With hybrid DFT (HSE06), we obtain for Mo1 W1 in P21/m a mean density of states in a window of roughly ±0.4 eV centred on EF of 0.424 states/eV per atom.

With rVV10, we obtain for WF5 in C2/c a mean density of states in a window of roughly ±0.4 eV centred on EF of 0.592 states/eV per atom and a highest zone-center phonon frequency of the computed cell of 686.8 cm-1.

Calculations on Ga1 In1 P2 in C2/m with hybrid DFT (HSE06) (remark: doubtful: this method may have relaxed the cell to another structure than the given one) yield a mean density of states in a window of roughly ±0.4 eV centred on EF of 0.402 states/eV per atom and a highest zone-center phonon frequency of the computed cell of 279.4 cm-1.

With DFT-PBEsol, we obtain for Ag2 Pd3 Pt3 in C2/m a mean density of states in a window of roughly ±0.4 eV centred on EF of 0.990 states/eV per atom, a Voigt–Reuss–Hill shear modulus of 68.06 GPa, an E_Hill of 184.4 GPa, a highest zone-center phonon frequency of the computed cell of 228.8 cm-1, an isotropic Poisson ratio (VRH) of 0.354 and an isotropic aggregate VP of 4.431 km s⁻¹.

With hybrid DFT (HSE06), we obtain for VNi5 in Cmmm (remark: doubtful: the cells may be in different spin or electronic states, so their differences needn't come from the stated change) a mean density of states in a window of roughly ±0.4 eV centred on EF of 0.605 states/eV per atom.

With HSEsol, we obtain for Mg1 Rh2 Zn1 Zr2 in Imma a mean density of states in a window of roughly ±0.4 eV centred on EF of 0.433 states/eV per atom and an energy of mixing ΔE_mix (reference states: MgZrRh and ZnZrRh, both in space group P4/nmm) of 3.695 meV per atom.

With DFT (r2SCAN), we obtain for Cu1 Mo2 Ni3 Ti6 in I4mm a mean density of states in a window of roughly ±0.4 eV centred on EF of 1.036 states/eV per atom and a highest zone-center phonon frequency of the computed cell of 293.9 cm-1.

Calculations on Al2 C3 Ga1 Zr6 in C2/m (-3% (001) biaxial strain, out-of-plane dimension fixed) with DFT (r2SCAN) yield a mean density of states in a window of roughly ±0.4 eV centred on EF of 0.379 states/eV per atom, a strain energy Es of 34.29 meV per atom and a mean biaxial stress (tension positive) of -11.23 GPa.

With DFT-PBEsol, we obtain for La1 Mg1 Y1 in I4mm ([110]–[001] shear strain: +3.38%) a mean density of states in a window of roughly ±0.4 eV centred on EF of 1.174 states/eV per atom, a strain energy Es of 4.109 meV per atom and a shear stress τ of 1.315 GPa.

Calculations on Ge3 Pb1 Ti8 in Imm2 (P = 5 GPa) with r2SCAN+SOC yield a mean density of states in a window of roughly ±0.4 eV centred on EF of 0.693 states/eV per atom.

Calculations on rock-salt indium nitride with TPSS yield a mean density of states in a window of roughly ±0.4 eV centred on EF of 0.201 states/eV per atom.

Calculations on Ge1 Pb1 Se8 Sn2 in P2/m ([100]–[010] shear strain: +1.5%) with DFT (LDA) yield a mean density of states in a window of roughly ±0.4 eV centred on EF of 0.557 states/eV per atom.